Computed values

Calculations on ordered Cd₀.₂Zn₀.₈O in I-4, #82 with HSE06 yield a formation energy of -1.42 eV/atom. With HSE06, we obtain for Ru₂BiPb₃ in C2/m, #12 a calculated band gap of 0.00 eV. Calculations on Fe substituting for Ti (site 1 of 2) in HfTi₂NbN₄ in P4mm, #99 (1 in 8) with r2SCAN yield a density of states within about 0.4 eV of the Fermi level of 0.390 states/eV per atom, a spin polarisation near the Fermi level of -5.88 %, a net spin moment of the cell of 3.304 μB and a largest spin moment on one atom of 3.291 μB. Calculations on Sc₃Ru₃BP₂ in P-62m, #189 with PBEsol yield an elastic constant C33 of 250.7 GPa, an elastic constant C44 of 134.1 GPa, a Poisson's ratio (Hill average) of 0.244, a longitudinal speed of sound in a polycrystal of 7.124 km/s, a transverse speed of sound in a polycrystal of 4.143 km/s and an elastic Debye temperature of 571.0 K.